First-principles data

SnSiAs2 (I-42d)
functional: AM05
heat of formation: 0.09 eV per atom

trigonal Hf-Nb-Au compound HfNb$_{2}$Au$_{9}$ (No. 164)
functional: TM
remark: doubtful: it includes the strain energy of another functional's geometry
heat of formation: 0.11 eV per atom

monoclinic Sb$_{2}$OSe$_{2}$ (No. 12)
functional: r²SCAN+D4
remark: doubtful: it includes the strain energy of another functional's geometry
heat of formation: -0.69 eV per atom

monoclinic yttrium indium gallium phosphide Y$_{6}$In$_{2}$GaP$_{3}$ (No. 12)
functional: HSE06 hybrid DFT
heat of formation: -1.17 eV per atom

orthorhombic ordered Mg$_{0.5}$Cd$_{0.5}$S$_{0.75}$Te$_{0.25}$ (No. 65)
functional: PBEsol+D3(BJ)
heat of formation: -0.90 eV per atom

orthorhombic scandium yttrium nitride ScYN$_{2}$ (No. 25)
functional: r2SCAN meta-GGA
heat of formation: -2.02 eV per atom

monoclinic Li$_{2}$HgGeS$_{2}$Se$_{2}$ (No. 5)
functional: HSE06 hybrid DFT
remark: doubtful: it includes the strain energy of another functional's geometry
heat of formation: -0.79 eV per atom

tetragonal Co-Cu compound Co$_{3}$Cu (No. 123)
functional: HSE06 hybrid DFT
heat of formation: -0.05 eV per atom

orthorhombic Rh-Pt compound Rh$_{3}$Pt (No. 65)
functional: r2SCAN meta-GGA
heat of formation: -0.01 eV per atom

orthorhombic Ir-Pt-Cu compound IrPt$_{2}$Cu (No. 47)
functional: RPA@r²SCAN
remark: doubtful: it includes the strain energy of another functional's geometry
heat of formation: -0.01 eV per atom

BiRhI6 (C2)
functional: r2SCAN meta-GGA
remark: doubtful: it includes the strain energy of another functional's geometry
heat of formation: -0.59 eV per atom

hexagonal Hf-Ag-Ga compound HfAgGa (No. 187)
functional: mBEEF
heat of formation: -0.33 eV per atom

tetragonal Ba-Sr-Ag compound Ba$_{2}$SrAg (No. 123)
functional: WC
heat of formation: -0.11 eV per atom

Cu2As (P4/nmm)
functional: HSE06 hybrid DFT
remark: doubtful: it includes the strain energy of another functional's geometry
heat of formation: -0.03 eV per atom

monoclinic Sb$_{2}$SSe$_{2}$ (No. 12)
functional: MS1
remark: doubtful: it includes the strain energy of another functional's geometry
heat of formation: -0.18 eV per atom

InGaB2Sb4 (Amm2)
functional: DFT-LDA
heat of formation: 0.35 eV per atom